rev-vdW-DF2 gives an ordered monolayer of the thiol C11H25NS (R-SH → RS* + H*, R = 11-aminoundecyl, H* on a surface anion) on clean GaN(10-10) surface (2.43 molecules per nm², 2 per cell) (remark: this kind of calculation missed its lab check) a monolayer height, measured from the uncoated surface's highest atom to the molecules' highest atom with H omitted of 8.5 Å.
LDA on r²SCAN+rVV10 geometries gives a free-standing (010) film of 6 cation layers cut from non-polar orthorhombic (Pbcn) Hf0.5Zr0.5O2 (indexed on a 4.9 × 5.7 × 5.2 Å cell, Hf and Zr in alternate planes, with 1 H2O taken up on each face per 26 Å² cell) (remark: the same calculation in r2SCAN+rVV10 missed its lab check; it may have no barrier to the lower form; only metastable) a surface energy γ (mean of both faces, relative to the crystal and free H2O at 0 K) of 0.45 J m-2.
ωB97X-D3(BJ) (ωB97X-V for some structures) predicts that the complex of WO(CH3)F3 with In(CH3)2F formed when WOF4 and In(CH3)3 exchange ligands in the gas phase (singlet) has a S − S(separated reactants) at 298 K and 1 bar of -175.3 J/(mol K).
TASK on r²SCAN geometries gives cubic ZnS:In (F-43m) with In_Zn on 3.12% of Zn sites, 8.0×10²⁰ cm⁻³ (periodic array of neutral dopants, at the undoped r2SCAN lattice, no spin-orbit coupling) (remark: not checked against measurements) a zone-folding-corrected conduction-band group velocity relative to the undoped band's, at the Fermi level that one electron per dopant would give of 0.98, a conduction-band unfolding weight at the nominal Fermi energy for one electron per impurity of 84 %, an indium admixture in the conduction band at the level reached if each dopant gave one electron of 0.9 % and a site-projected conduction-band weight (replaced atom, before doping, at the level reached with one electron per dopant) of 1.4 %.
rev-vdW-DF2 gives substitutional W at the Ti site 3.1 Å below the Si/Ti-terminated TiSi(210) surface (axes b < c < a) (remark: this method missed its lab check on pure metals) a ΔE_sub (W from W(s), Ti to Ti(s)) of 1.26 eV and an impurity segregation energy, E(this site) − E(same site type 5.1 Å deep) of -0.13 eV.
DFT (r2SCAN) gives SnO2 (P42/mnm) heavily doped with I to 1.7×10²¹ cm⁻³ (3.12% substitution of O) (periodic array of neutral dopants, at the undoped r2SCAN lattice, site symmetry m, no spin-orbit coupling) (remark: the same calculation in HSE06 missed its lab check; the host is distorted throughout the cell; another form is close in energy, and other methods may prefer it) a free-carrier optical mass for light polarised along c (rigid-band host, equal electron concentration) of 0.399 m₀ and an optical effective mass normal to c of the undoped host at the same electron density in the rigid-band approximation of 0.489 m₀.
HSE06 band edges on the r²SCAN+rVV10 line-up gives a wurtzite-type AlN(0001) capacitor with Ti-terminated TiN(111) electrodes at zero bias (8 cation planes thick, rock-salt TiN strained to fit the film, abrupt single-domain model, with 1 N added for each outermost cation at its top interface, polarized away from the top interface) (remark: this method missed its lab check; an electrode reconstructed) a conduction-band offset from the electrode Fermi level (P away from the interface) of 3.94 eV, an n-type Schottky barrier with polarisation pointing towards the interface of 2.73 eV, a hole Schottky barrier height with polarization pointing away from the interface of 1.70 eV and a hole Schottky barrier height with polarization pointing toward the interface of 2.90 eV.
r²SCAN+rVV10//rev-vdW-DF2 predicts that the reaction NH3* → NH2* + H* on Mo(110) with 1.1 toluene per nm² preadsorbed (1.75 nm² cell) (remark: not checked against measurements) has a ΔE_rxn (species adsorbed separately) of -1.02 eV.
DFT (r2SCAN) predicts that an H atom (of a hydroxyl; nearest O at 0.986 and 1.77 Å; its O has Ga at 2.00 Å (which has 5 O), In at 2.19 Å (5 O), In at 2.40 Å (6 O)) at interstitial H (charge +1; as a hydroxyl; nearest metals Ga at 2.5 Å, In at 2.6 Å, Ga at 2.6 Å, In at 2.7 Å and In at 2.9 Å) in amorphous indium gallium oxide with an atomic In:Ga ratio of 1:2 (remark: such values missed their lab check, which had only other elements; a learned potential made the glass) has a ²H quadrupolar coupling constant (C_Q) of 0.228 MHz and an electric-field-gradient (EFG) asymmetry η of 0.01.
rev-vdW-DF2 with HSE06 band edges gives Ba on In's site in InAl3As4 (space group P-43m) (an ordered alloy, with the pure elements as reservoirs) (remark: not checked against measurements) a ΔH_f (E_F = E_VBM + E_g/2) of 1.12 eV and a defect charge state q (E_F at midgap) of -1 e.
r²SCAN on HSE06 geometries predicts that Al on the Si site (AlSi) in ZrSiO4 (space group I41/amd) (charge +1, spin 1, about C2 symmetry, nucleus: Zr with 8 O at 2.06 to 2.30 Å, 2.22 Å from the atom with the most spin, mean of 2 alike) (remark: a lower, rearranged state exists; the isotropic part lacks core polarization; in a test radical the isotropic part was over 25% off the all-electron value) has a ⁹¹Zr dipolar hyperfine term T (A∥ = a_iso + 2T) of 0.22 MHz.
DFT (r2SCAN) predicts that an O atom (bonded to 3 In; 3.70 Å from the defect) at an O vacancy (charge 0; the missing O was bonded to 1 In, 2 Ga and 1 Zn; nearest metals Ga at 1.8 Å, In at 1.8 Å, Zn at 2.5 Å, Ga at 2.5 Å and Ga at 3.5 Å) in non-crystalline In–Ga–Zn oxide with [In]:[Ga]:[Zn] = 3:2:1 (remark: not checked against measurements; a learned potential made the glass; with the core hole its sign may differ) has an initial-state O 1s core-level binding energy shift relative to the O average in the defect-free film of -0.12 eV and an initial-state ΔBE(O 1s) vs. the same atom without the defect of -0.18 eV.
DFT (r2SCAN) gives substitutional Ag at the Σ5(210)[001] symmetric tilt grain boundary in fcc Cu (one Ag atom per 0.14 nm² of boundary, pulled along its normal at 0 K with the lateral lattice held, 30-site bicrystal 3.6 Å across at its narrowest with boundaries 12 Å apart, strain counted from the clean bicrystal's length) a Cu–Cu separation of the most stretched neighbour pair at the critical strain (peak stress) of 3.25 Å, a radius of the largest empty sphere at the stress maximum, to the nearest atomic centre of 2.3 Å and a maximum sideways shift between adjacent atoms at the stress peak of 0.1 Å.
HSE06-D3(BJ) on r²SCAN+rVV10 geometries gives one P atom on free-standing pristine monolayer 1H-WS2 (remark: barely checked against measurements; a lower state that displaces an atom of the sheet isn't counted) a binding energy at the most stable site (relative to the free atom, positive if bound) of 0.68 eV.
rev-vdW-DF2 gives N(CH3)3* → CH3N(CH2)CH3* + H* on Al/Ru-terminated RuAl(110) (remark: not checked against measurements) a ΔE_rxn (species adsorbed separately) of -0.24 eV.
hybrid DFT (HSE06) gives ZrO2 with the monoclinic P21/c structure and dual cation substitution by Y (6.25%) and V (6.25%) (stress-free, one quasi-random Zr28Y2V2O64 cell) (remark: not checked against measurements) a tr(ε_∞)/3 of 4.57.
rev-vdW-DF2 gives Zr(CH3O)(MeCp) adsorbed on Si-terminated ZrSi2(021) (axes c < a < b) a d_C–O of the adsorbed species of 1.42 Å.
HISS gives a Si vacancy near the interface of nitrided SiO2 on Si0.75Ge0.25(110) strained to Si (2.7 Å into the Si0.75Ge0.25 from interface 1, at a site bonded to 2 Ge + 2 Si) (remark: one site in one model; a nearby site is lower; a lower state of another sort isn't counted; the defect moves or rebonds away from this site; includes a wider rearrangement of the stack; its rebonding leaves an atom further out short of a bond; the same calculation in HSE06 missed its lab check) an effective U for charge state -1 of 0.14 eV.
harmonic transition-state theory on RPBE//rev-vdW-DF2 gives the reaction Ru(C6H6)(chd)* + O* → Ru(C6H6)* + cyclo[CH(O)CH2CH2CHCHCH]* on Ru(10-11) (chd: 1,3-cyclohexadiene) (remark: the path may rise further; only an estimate, as no saddle converged) a lg(k_f/s⁻¹) at 200 °C, site-normalised, unit coverages of -5.0, a lg(k_f/s⁻¹) at 300 °C, site-normalised, unit coverages of -1.7 and a lg(k_f/s⁻¹) at 400 °C, site-normalised, unit coverages of 0.5.
r²SCAN on r²SCAN+rVV10 geometries predicts that the reaction Nb-O + NH3 → Nb-NH2 + H-O of one molecule with one Nb-O bond in non-crystalline Nb2O5 (at one 2 Å bond picked as typical, with the attacked Nb bonded to 6 O, and the leaving O to 2 Nb at an angle of 148° to the bond) (remark: the same calculation in r2SCAN+rVV10 missed its lab check on reaction energies; a learned potential made the glass; other bonds change too; the search is unsure in glasses with a metal; the attacked bond doesn't fully break) has a ΔE_r with respect to the isolated gas molecule and the empty glass host (exothermic if < 0) of 0.68 eV.
LAK on r²SCAN geometries gives SnO2 (P42/mnm) heavily doped with Mn to 1.1×10²¹ cm⁻³ (4.17% substitution of Sn) (periodic array of neutral dopants, at the undoped r2SCAN lattice, no spin-orbit coupling) (remark: not checked against measurements) a mean position of the second-lowest minority-spin-channel Mn-d state in the conduction band with respect to the valence-band top of 3.09 eV, a lower band edge of the second-lowest Mn d minority-spin level in the CB above the VB edge of 3.00 eV, an E_top − E_VBM of the second-lowest minority-spin Mn d-derived level in the conduction band of 3.16 eV, a filling of the second-lowest minority-spin Mn d level in the conduction band of 0.0 % and a manganese fraction of the second-lowest minority-spin Mn d-derived level in the conduction band of 87 %.
transition-state theory on PBEsol gives a single Nb adatom at a B step (with a triangular microfacet) of Pd(111) (remark: the same calculation in r2SCAN+rVV10 missed its lab check on barriers; the adatom is metastable, as it's lower once it enters or rearranges the surface; the program warned about an electronic state; the prefactor is assumed, and may be tenfold off) a per-path rate constant for hopping along the foot of the step at 25 °C of 730000 s⁻¹, a per-path rate constant for hopping along the foot of the step at 100 °C of 1.6e+07 s⁻¹, a per-path rate constant for hopping along the foot of the step at 250 °C of 5.7e+08 s⁻¹ and a per-path rate constant for hopping along the foot of the step at 400 °C of 4.1e+09 s⁻¹.
r²SCAN on r²SCAN+rVV10 geometries predicts that reacted WOCl4 (split into Cl2OW (on Al and O) and 2 × Cl (on Al)) on clean α-Al2O3(0001) slab (coverage 0.73 per nm²) (remark: other products may be lower) has a vacuum-level shift upon adsorption (vs. the adsorbate-free surface) of 1.15 eV.
RPBE predicts that Co/Rh(111) (single adatom, 1.5% biaxial compression) (remark: not checked against measurements) has a hopping diffusion barrier E_hop along the lowest-barrier direction of 0.141 eV.
HSE06 on r²SCAN geometries gives an H on metal at an O vacancy holding one H (charge -1; with two electrons trapped on metals) in amorphous indium gallium oxide with an atomic In:Ga ratio of 3:1 (remark: such values missed their lab check, which had only other elements; a learned potential made the glass; most sites may ionize in a larger cell; some sites aren't minima in HSE06; some sites include a lasting rearrangement of the glass; most sites are probably less stable than at charge +1) a ²H C_Q magnitude (mean of 18 sites) of 0.061 MHz, a minimum magnitude of the ²H quadrupolar coupling constant C_Q over 18 sites of 0.026 MHz, a largest absolute ²H quadrupole coupling constant C_Q among 18 sites of 0.096 MHz, a 1σ width of the distribution of ²H quadrupolar coupling (C_Q) magnitudes over 18 sites of 0.020 MHz, a ²H quadrupole coupling constant magnitude C_Q averaged over the 5 sites where the ²H bonds to 2 In of 0.062 MHz and a ²H quadrupole coupling constant magnitude C_Q averaged over the 3 sites where the ²H bonds to 3 In of 0.029 MHz.
r²SCAN+rVV10 gives the band of the symmetric Al-C stretch of CH2 bonded to Al and C (mixed with the Hf-O stretch of OH bonded to Al and Hf; one mode per cell) at the reacting site after the step O-H* + AlEt3 → O-AlEt2* + C2H6 on hydroxylated monoclinic HfO2(-111), with 2.3 terminal OH and 2.3 bridging OH per nm² (1.3 nm² cell) (remark: the product may have lower forms) a ⟨d⟩ of the stretching bonds of 1.998 Å, a longitudinal interatomic force constant (Cartesian IFC) of the bond of 9.9 eV/Å² and an assigned motion's contribution to the vibrational band of 51 %.
DFT (PBEsol) predicts that wz-ZnO with a cation-site Ca concentration of 25% ((0001) film at +1% biaxial strain, one quasi-random Zn36Ca12O48 cell, uniform polarization reversal through the layered hexagonal structure) (remark: the same calculation in r2SCAN+rVV10 missed its lab check; real films switch at far lower fields) has an intrinsic coercive field from the maximum slope of the switching path, forward of 17.0 MV/cm and an intrinsic switching field from the maximum slope of the energy path, backward of 16.5 MV/cm.
G0W0@ωB97X-D3(BJ)//ωB97X-D3(BJ) gives gaseous ZrOBr (name: bromooxozirconium) (remark: not checked against measurements) an E_B of occupied level 1 (numbered from the HOMO, degenerate levels grouped) of 7.2 eV, an E_B of occupied level 2 (numbered from the HOMO, degenerate levels grouped) of 10.4 eV, an E_B of occupied level 3 (numbered from the HOMO, degenerate levels grouped) of 10.7 eV, an E_B of occupied level 4 (numbered from the HOMO, degenerate levels grouped) of 11.3 eV, an E_B of occupied level 5 (numbered from the HOMO, degenerate levels grouped) of 11.7 eV and an E_B of occupied level 6 (numbered from the HOMO, degenerate levels grouped) of 12.1 eV.
ωB97X-D3(BJ) predicts that the gas-phase formation of Rh(NH2)3 and HCl from Rh(NH2)2Cl and NH3 by protonolysis has a first reactant's reacting Rh–Cl bond length of 2.21 Å, a Mayer's bond order for the reacting rhodium-chlorine bond in the first-listed reactant of 0.88, a Rh Hirshfeld charge (first reactant) of 0.37 e, a second reactant's reacting H–N bond length of 1.01 Å and a Mayer bond index for the H-N bond that reacts in the second reactant of 1.00.
harmonic transition-state theory on optB88-vdW//rev-vdW-DF2 predicts that the reaction Ir(cod)(Cp)* → Ir(cyclo[CCHCHCHCH])(cod)* + H* on Ir(100) (cod: 1,5-cyclooctadiene) (remark: the same calculation in rev-vdW-DF2 missed its lab check on barriers; an adsorbate's ring lies on the surface, and has nearly left its metal) has a 300 °C reverse rate constant per site at unit coverages, log10(k/s⁻¹) of -20.8.
DFT (PBEsol) gives the band of the bend of OH bonded to Si (mixed with the Si-O stretch of OH bonded to Si; motion of the slab's own bonds; one mode per cell) at the reacting site before the step O-H* + Si(nPr)Cl3 → O-SiCl3* + C3H8 on α-cristobalite SiO2(101) with 4.9 single silanols per nm² (1.6 nm² cell) (remark: such values missed their lab check in r2SCAN+rVV10) a harmonic wavenumber of 991 1/cm.
hybrid DFT (HSE06) gives the Ge–Nb complex (GeZr–NbZr) in monoclinic ZrO2 (space group P21/c) (charge 0, spin 1/2, about C1 symmetry, nucleus: O with 1 Ge at 1.84 Å and 2 Zr at 2.07 to 2.17 Å, 1.84 Å from the atom with the most spin) (remark: this charge is never the stable one) a ¹⁷O hyperfine coupling (A_xx + A_yy + A_zz)/3 of -52.2 MHz, an A_dip(¹⁷O) (A∥ = A_iso + 2A_dip) of -13.7 MHz, a ¹⁷O NQCC of -3.94 MHz, an EFG asymmetry (V_xx − V_yy)/V_zz of 0.36, an atomic spin population (Voronoi partitioning) of 0.080 electrons and a PAW-sphere s spin population of the atom of 0.006 electrons.